1. BiPtLu in P4₂/mmc: PBEsol DOS within ~0.4 eV of E_F 0.471 states/eV per atom, relative energy vs. F-43m ordering 301.7 meV per atom
2. iron monosilicide in Fm-3m: revPBE (remark: not the ground state; doubtful: it includes the strain energy of another functional's geometry) total energy with respect to the P213 structure 745.5 meV per atom
3. zinc silicon nitride in P3m1, under an applied pressure of 3 GPa: GW (G0W0@PBEsol) computed electronic band gap 1.88 eV
4. WSSe in P-6m2, +2% biaxial strain parallel to (0001): PBE+D3(BJ) out-of-plane strain ε_⊥ for the (0001) orientation -0.682 %
5. SnMg₅O₆ in C2/m: SevenNet-0 (machine-learned potential) Hill shear modulus 43.68 GPa, Young's modulus (Voigt–Reuss–Hill average) 118.3 GPa, Hill-averaged Poisson ratio 0.354, polycrystalline longitudinal sound velocity 6.713 km/s, transverse elastic wave velocity in the polycrystal 3.194 km/s, Θ_D (elastic) 482.9 K
6. ordered Hf₀.₇₅Zr₀.₂₅O₂ in Amm2: r2SCAN conduction-band effective mass 0.95 m_e
7. zircon-type YAsO4 in I41/amd, -0.8% uniaxial strain along [100]: PBE0@PBE computed minimum direct energy gap 6.420 eV
8. HfZrSn2O8 in P-4m2: LAK (remark: doubtful: it includes the strain energy of another functional's geometry) enthalpy of formation -2.88 eV/atom
9. lithium niobate in R3m: PW91 computed electronic band gap 2.55 eV; vs measured: LiNbO3 (R3c): band gap 4.0 eV (approximate)
10. NaSb in P63/mmc, started as wurtzite: PBE (remark: doubtful) average Fermi velocity 3.469 10⁵ m/s
11. CdK₄P₂ in R-3m, in the K₄ZnP₂ lattice: PBEsol average distance from each atom to its closest neighbor 2.842 Å, average Cd-site bond length (2 nearest neighbors) 2.365 Å
12. ScInN2 in R-3m, at 6 GPa: PBE (remark: without LO-TO splitting) highest optical phonon frequency at Γ 588 1/cm